Computed values

Formula	Case	Theory	Remark	Frozen-fragment dissociation energy for loss of neutral GeH [eV]
Ge(100)-(2×1):H with one H per dimer Ge atom	recoil ejection of GeH from the surface, COM kick to GeH along the outward normal, 3 Ge-Ge bonds to slab, group's Ge at depth 1.45 Å from topmost atom, A_cell = 1.28 nm², T = 0 K	r2SCAN+rVV10 on r2SCAN geometries	the same calculation in r2SCAN missed its lab check on differences between elements' cohesive energies	6.01